Computed values

In31VN32 (Pm-3m); r²SCAN; density ρ 8.41 g/cm³; energy relative to competing phases 188 meV atom⁻¹; cohesive energy (E$_{coh}$) 3.58 eV/atom; density of states at the Fermi energy 0.01 per eV per atom
Hf$_{3}$Sb (I-4), NSP calculation; r²SCAN; density ρ 12.28 g/cm³; cohesive energy (E$_{coh}$) 5.85 eV/atom; density of states at the Fermi energy 0.547 per eV per atom; vs experiment: Hf3Sb (Fe3P type, I-4): density = 12.37 g/cm³ (X-ray density, X-ray powder diffraction)
B2 HfPd; r²SCAN; density ρ 13.06 g/cm³; energy relative to competing phases 87 meV atom⁻¹; cohesive energy (E$_{coh}$) 5.83 eV/atom; density of states at the Fermi energy 0.83 per eV per atom
AgHgO$_{2}$ (P-1); r²SCAN; density ρ 9.31 g/cm³; energy relative to competing phases 18 meV atom⁻¹; cohesive energy (E$_{coh}$) 2.50 eV/atom; density of states at the Fermi energy 0.22 per eV per atom
C15 YIr$_{2}$; GGA-PBEsol; density ρ 14.95 g/cm³; energy relative to competing phases -164 meV atom⁻¹; density of states at the Fermi energy 0.55 per eV per atom
InSiSe$_{3}$ (P-31m); r²SCAN; density ρ 4.81 g/cm³; energy relative to competing phases -31 meV atom⁻¹; cohesive energy (E$_{coh}$) 3.55 eV/atom
DySb (Fm-3m); r²SCAN; density ρ 7.98 g/cm³; energy relative to competing phases -303 meV atom⁻¹; density of states at the Fermi energy 0.11 per eV per atom
VNiP (Pnma); DFT-LDA; density ρ 7.06 g/cm³; energy relative to competing phases -49 meV atom⁻¹; density of states at the Fermi energy 0.50 per eV per atom
ScGeSe$_{3}$ (R-3); r2SCAN+rVV10; density ρ 4.74 g/cm³; energy relative to competing phases 12 meV atom⁻¹; cohesive energy (E$_{coh}$) 4.39 eV/atom
BaW$_{2}$O$_{6}$ (C2/m); r²SCAN; density ρ 7.32 g/cm³; energy relative to competing phases 67 meV atom⁻¹; cohesive energy (E$_{coh}$) 6.44 eV/atom
HgZn$_{2}$Te$_{3}$ (Cc); r2SCAN+rVV10; density ρ 6.57 g/cm³; energy relative to competing phases 4 meV atom⁻¹; cohesive energy (E$_{coh}$) 2.34 eV/atom
laitakarite (Bi$_{4}$Se$_{3}$); r2SCAN+D4; density ρ 8.22 g/cm³; energy relative to competing phases 6 meV atom⁻¹; density of states at the Fermi energy 0.05 per eV per atom
TiCuAl (Imma); r²SCAN; density ρ 5.30 g/cm³; energy relative to competing phases 10 meV atom⁻¹; cohesive energy (E$_{coh}$) 4.45 eV/atom; density of states at the Fermi energy 0.46 per eV per atom
AlB2-type ytterbium diboride; r²SCAN; density ρ 9.32 g/cm³; energy relative to competing phases 16 meV atom⁻¹; cohesive energy (E$_{coh}$) 5.30 eV/atom; density of states at the Fermi energy 1.57 per eV per atom; vs experiment: density = 9.47 g/cm³ (hexagonal, theoretical density)
KCaFe$_{4}$P$_{4}$ (P4/mmm); r²SCAN; density ρ 4.13 g/cm³; energy relative to competing phases 9 meV atom⁻¹; cohesive energy (E$_{coh}$) 4.13 eV/atom; density of states at the Fermi energy 0.42 per eV per atom
Ag$_{2}$CdSnSeS$_{3}$ (Pc); r²SCAN; density ρ 5.08 g/cm³; energy relative to competing phases 4 meV atom⁻¹; cohesive energy (E$_{coh}$) 3.13 eV/atom
V$_{2}$SiO$_{7}$ (Pa-3); r²SCAN; density ρ 2.97 g/cm³; energy relative to competing phases 59 meV atom⁻¹; cohesive energy (E$_{coh}$) 5.97 eV/atom
Co$_{5}$Al$_{3}$ (Cmmm); r²SCAN; density ρ 6.83 g/cm³; energy relative to competing phases 26 meV atom⁻¹; cohesive energy (E$_{coh}$) 4.68 eV/atom; density of states at the Fermi energy 0.21 per eV per atom
Ba$_{2}$Zr$_{2}$O$_{5}$ (P4/mmm); r²SCAN; density ρ 6.07 g/cm³; energy relative to competing phases 96 meV atom⁻¹; cohesive energy (E$_{coh}$) 6.52 eV/atom; density of states at the Fermi energy 0.06 per eV per atom
Th$_{2}$Cu (I4/mcm); GGA-PBEsol; density ρ 12.00 g/cm³; energy relative to competing phases 9 meV atom⁻¹; density of states at the Fermi energy 1.16 per eV per atom
Ca3Ga2Ge4O14 (C2); r²SCAN; density ρ 4.57 g/cm³; energy relative to competing phases 31 meV atom⁻¹; cohesive energy (E$_{coh}$) 5.28 eV/atom
Tm2Ti2O7 (Fd-3m); HSE; density ρ 7.29 g/cm³; energy relative to competing phases 12 meV atom⁻¹; vs experiment: density = 7010 kg/m³, or 7.01 g/cm³
CaC$_{4}$N$_{6}$ (Pnnm); r2SCAN+rVV10; density ρ 1.52 g/cm³; cohesive energy (E$_{coh}$) 5.72 eV/atom
Ga$_{4}$GeSb$_{2}$Te (I-4); r²SCAN; density ρ 5.42 g/cm³; energy relative to competing phases 5 meV atom⁻¹; cohesive energy (E$_{coh}$) 3.06 eV/atom
CTGS (P321); r²SCAN; density ρ 4.63 g/cm³; energy relative to competing phases 4 meV atom⁻¹; cohesive energy (E$_{coh}$) 6.03 eV/atom; vs experiment: density = 4.63 g/cm³ (langasite type, single crystal, 298 K)
Gd$_{2}$BiO$_{2}$ (I4/mmm); r2SCAN+rVV10; density ρ 9.00 g/cm³; energy relative to competing phases -104 meV atom⁻¹; cohesive energy (E$_{coh}$) 6.28 eV/atom; density of states at the Fermi energy 0.12 per eV per atom
orthorhombic CrVO4 (Cmcm); r2SCAN+rVV10; density ρ 4.10 g/cm³; energy relative to competing phases -17 meV atom⁻¹; cohesive energy (E$_{coh}$) 5.88 eV/atom
RbSmO$_{2}$ (R-3m); r²SCAN; density ρ 6.12 g/cm³; energy relative to competing phases -111 meV atom⁻¹
PdNb$_{31}$N$_{32}$ (Pm-3m); r²SCAN; density ρ 8.28 g/cm³; energy relative to competing phases 262 meV atom⁻¹; cohesive energy (E$_{coh}$) 6.61 eV/atom; density of states at the Fermi energy 0.48 per eV per atom
V$_{2}$Mo$_{2}$O$_{11}$ (R-3m); r2SCAN+U; density ρ 3.70 g/cm³; energy relative to competing phases 108 meV atom⁻¹
Y2Co2Si2C (C2/m); r²SCAN; density ρ 5.65 g/cm³; energy relative to competing phases 1 meV atom⁻¹; cohesive energy (E$_{coh}$) 5.63 eV/atom; density of states at the Fermi energy 0.50 per eV per atom
Ag2MgSiTe4 (I-42m); r²SCAN; density ρ 5.17 g/cm³; energy relative to competing phases 17 meV atom⁻¹; cohesive energy (E$_{coh}$) 2.98 eV/atom